Task: estimate the PBEsol on HSE06 geometries result for a lead substitutional on gallium in wurtzite GaN (charge 0, spin 1/2, about C3v symmetry, nucleus: Ga with 4 N at 1.95 to 1.96 Å, 2.92 Å from the atom with the most spin).
Answer: C_Q(⁶⁹Ga) 4.71 MHz and Voronoi spin population of the atom 0.003 electrons

Task: estimate the rev-vdW-DF2 result for one magnesium atom incorporated on the nickel sublattice of NiAl at 4.3 Å below the aluminum-terminated (100) face (remark: this method missed its lab check on pure metals; the clean slab may be magnetic).
Answer: E_sub (Mg from Mg(s), Ni to FM Ni(s)) 2.13 eV

Task: estimate the r²SCAN-D4/SMD//B3LYP-D4 with 12 explicit outer waters result for [TiOF3(OH)]²⁻(aq) + H⁺(aq) + e⁻ ⇌ [TiF3(OH)2]²⁻(aq) (remark: the method's mean absolute error on like measurements is 0.30 V).
Answer: standard redox potential (vs. SHE) -1.16 V

Q: What does harmonic transition-state theory on RPBE//rev-vdW-DF2 give for the dissociation of adsorbed SiFN(CH3)2 into adsorbed SiN(CH3)2 and F on Mo/Si-terminated tetragonal MoSi2(110)?
A: The lg(k_fwd/s⁻¹) at 200 °C is 2.9, the lg(k_fwd/s⁻¹) at 300 °C is 4.6, the lg(k_fwd/s⁻¹) at 400 °C is 5.8 and the log10(k_rev/s⁻¹) at 300 °C, per site at unit coverages is 9.7.

Q: What does r²SCAN give for Ir migration by the vacancy mechanism in Ti2AlN (space group P63/mmc) (on Al's site, paired with a vacancy of Al) (remark: this method missed its lab check)?
A: The activation energy for diffusion with a frozen-in vacancy concentration is 0.88 eV.

Q: What does GGA-PBEsol give for the band of the bend of OH bonded to two Al (mixed with the bend of OH bonded to two Al and Hf; the 3rd highest in wavenumber of 3 such; one mode per cell) at the reacting site before the step O-H* + (O)2HfCl2* → (O)3HfCl* + HCl (earlier: HfCl4 binds at O-H and loses Cl as HCl, then the grafted group loses Cl as HCl to another O-H) on hydroxylated α-Al2O3(0001) with a bridging OH density of 15.3 nm⁻² (cell covering 1.4 square nanometres) (remark: not checked against measurements)?
A: The IR intensity per cell from the dynamic dipole normal to the surface is 3.5 km/mol.

Task: estimate the r²SCAN + T-matrix and Boltzmann transport result for an interstitial zinc atom in ZB GaAs (charge state +1, 1 unpaired electron, free-carrier scattering neglected, defect concentration 1 × 10²⁰ cm⁻³) (remark: this method missed its lab check on dopants that give free carriers; the defect's scattering is probably a little low; leaves out scattering by the defect's spin or reorientation).
Answer: relative reduction in κ_ph (300 K) 41 % and increase in thermal resistivity at 300 K 16 m K/kW

Task: estimate the ωB97M-V/SMD//B3LYP-D4 result for the first transition state in the aqueous cleavage of the In-O bond of In(OH)2(H2O)-OIn(OH)2(H2O) (a cluster model of In2O3) by HCl (3 further explicit waters, etchant at 1 mol/L, its parts already together, a path on which the metal first binds the new group; at this point: In-Cl forms).
Answer: Wiberg bond order (WBO) of the indium–oxygen bond to the leaving group 0.33 and Wiberg bond index of the forming In–Cl bond 0.25

Q: What does r²SCAN give for Cl on O's site next to N on O's site in Cu2O (space group Pn-3m) (charge 0, Cs symmetry, atom: the defect's N, with 5 Cu as neighbours) (remark: the structure may be metastable in r2SCAN)?
A: The on-site force constant along the stiffest axis (all other atoms fixed) is 23.0 eV/Å², the on-site force constant along the intermediate principal axis (all other atoms fixed) is 19.5 eV/Å² and the on-site force constant along the softest direction (all other atoms fixed) is 15.9 eV/Å².

Task: estimate the ωB97M-V//r²SCAN+rVV10 result for the reaction O-H* + O-Co(iPr-amd)* → (O)2Co* + HiPr-amd (later ligand exchange; following O-H* + Co(iPr-amd)2 → O-Co(iPr-amd)* + HiPr-amd; the grafted Co is bonded to one O of the surface; iPr-amd = N,N'-diisopropylacetamidinato) on a-SiO2 surface, OH coverage 4.1 nm⁻² (cell cross-section 1.45 nm² parallel to the surface) (remark: not checked against measurements; its electronic state is in doubt; may be largely strain; one patch of a glass that a learned potential made; the initial surface has a lower form; the reference surface isn't in its lowest form).
Answer: ΔE_rxn (separated products) 1.21 eV and reaction energy to the adsorbed products, before desorption -1.16 eV

Q: What does PBEsol ΔSCF on r²SCAN+rVV10 geometries give for a B atom (bonded to 3 Cl, and to O of the surface) of intact adsorbed BCl3 on clean monoclinic ZrO2(-111) surface (θ = 0.75 nm⁻²) (remark: its lab check passed, but had no case like this)?
A: The B 1s binding energy (referenced to the vacuum level of the adsorbate-free surface, calibrated to one measured line) is 197.66 eV.

Task: estimate the r²SCAN+rVV10 result for the reaction Si-C + HBr → Si-Br + H-C of one molecule with one Si-C bond in Si32C16O48H32 model of organosilicate glass (SiCOH) in which one bridge in four is CH2 (scissile bond of 1.87 Å chosen to give a low-energy transition structure, attacked Si center bearing 2 O and 2 C, departing C bearing 2 H and 2 Si, angled 108°, 108° and 120° from that bond) (remark: this method missed its lab check on reaction energies; the glass is a bond-switching model).
Answer: product-state energy with the free molecule plus empty glass as the zero of energy (negative = more stable) 0.11 eV

Q: What does r²SCAN on HSE06 geometries give for the scandium–nitrogen complex (Sc_{Hf}–N_{O}) in HfZrO4 (hafnium zirconium oxide) (space group No. 7) (polar orthorhombic phase, Hf and Zr in alternate (001) planes, charge +3, spin 1/2, on the O site with 2 Hf and 1 Zr at a mean 2.11 Å, about C1 symmetry, nucleus: O with 1 N at 1.34 Å, 1 Sc at 2.14 Å, 1 Zr at 2.37 Å and 1 Hf at 2.85 Å, 1.34 Å from the atom with the most spin) (remark: in a test radical the isotropic part was over 25% off the all-electron value)?
A: The isotropic ¹⁷O HFCC is -28.7 MHz and the axial component of the ¹⁷O hyperfine tensor, (A∥ − A_iso)/2 is -34.8 MHz.

Task: estimate the GGA-PBEsol result for interstitial C next to a vacancy of Rh in RhSi (space group P213) (in a hole beside the vacant site) (remark: not checked against measurements).
Answer: relative formation energy of C (most stable site = 0) under extreme Rh-rich conditions, at which a native defect forms at no energy cost 2.80 eV, relative formation energy of C (most stable site = 0) under extreme Si-rich conditions, at which a native defect forms at no energy cost 0.00 eV and defect formation energy relative to the lowest-energy C site, with chemical potentials halfway between their extremes 0.79 eV

Task: estimate the RPBE ΔSCF on r²SCAN+rVV10 geometries result for a C atom (bonded to 2 H, N and C) of intact adsorbed (3-aminopropyl)triethoxysilane on Ru(0001)-(2×2) with 0.25 ML of O in hcp sites (θ = 0.57 nm⁻²) (remark: not checked against measurements).
Answer: core-level C 1s binding-energy shift (relative to C bonded to 2 H, N and C in gaseous APTES, after adding the adsorbate-free surface's work function) 0.06 eV

Q: What does r²SCAN+rVV10 give for Fe5 adsorbed on single-layer 1T-HfS2 (unreacted adsorbed state) (remark: this method missed its lab check; the flat form isn't level)?
A: The ΔE(upright or heaped − flat-lying) is 0.45 eV.